Q: What does HSE06 give for neutral interstitial O (O(i)) in ordered Sn0.2Ge0.8S0.2Se0.8 (No. 8) (simulation box of 30 atoms)?
A: The calculated largest energy gap near the Fermi level is 0.295 eV and the calculated HOMO-LUMO gap is 0.000 eV.

Task: estimate the r²SCAN result for a substitutional vanadium impurity at the Fe site in FePt3 (No. 123) (1 in every 8 substituted) (remark: doubtful).
Answer: DOS within ~0.4 eV of E_F 0.737 states/eV per atom, spin polarisation near the Fermi level 1.35 %, total spin moment m_s of the cell 5.478 μB and maximum site-projected spin moment 3.627 μB

Task: estimate the HSE06 result for a (001)-oriented KICl2 surface (No. 15) (8.7 Å thick).
Answer: conduction band minimum below the vacuum level 3.47 eV

Q: What does PET-OMat-S (machine-learned potential) give for a substitutional Se impurity at the Te site (SeTe) (next to 4 Zn) in ordered Mg0.25Cd0.25Zn0.5Te (No. 156) (1 in every 16 substituted)?
A: The ΔE_sub is -0.20 eV.